Simulation summary

## Ge (Fd-3m), ordered alloy with Sn substituting for 1 of 8 Ge atoms, P-43m Ge7Sn cell, zero net charge, (111)[11-2] shear deformation with all other strains free to relax
r²SCAN results
volume change (at 21% shear strain): -0.7 %
volume change (at 24.5% shear strain): -1.3 %
volume change (at 28% shear strain): -1.8 %
volume change (at 31.5% shear strain): -2.3 %
volume change (at 35% shear strain): -3.1 %

## RhAl (Pm-3m), under [100] uniaxial tensile stress
r²SCAN results
remark: past the first instability in r2SCAN
volume change (at 27.5% tensile strain): 9.1 %
volume change (at 30% tensile strain): 10.1 %
volume change (at 32.5% tensile strain): 11.0 %
volume change (at 35% tensile strain): 12.2 %
volume change (at 37.5% tensile strain): 13.4 %
volume change (at 40% tensile strain): 14.6 %